Task: estimate the r2SCAN meta-GGA result for a W dopant on a Zr site (next to 6 N) in HfZr3CN3 (P4mm) (1 in 12).
Answer: cell parameter a 3.242 Å, c 9.171 Å, average nearest-neighbor distance at the 6-coordinate dopant site 2.300 Å and volume change per atom -1.166 %

Q: What does GGA-PBEsol give for Sn substituting for Ga in Rh3NiGa2 (P4/mmm) (1 in 8)?
A: The cell parameter a is 3.022 Å, the c is 8.712 Å, the average nearest-neighbor distance at the 14-coordinate dopant site is 2.805 Å and the volume change per atom is 2.006 %.

Q: What does r2SCAN meta-GGA give for a Li dopant on an Au site in Ta2AuAl intermetallic (Immm) (1 in 9)?
A: The cell parameter a is 3.908 Å, the lattice constant b is 3.917 Å, the c is 8.745 Å, the average nearest-neighbor distance at the 12-coordinate dopant site is 2.868 Å and the volume change per atom is -0.140 %.

Q: What does r²SCAN+rVV10 give for W2TiMoTe8 (P1)?
A: The cell parameter a is 3.573 Å, the lattice constant b is 6.230 Å and the c is 14.51 Å.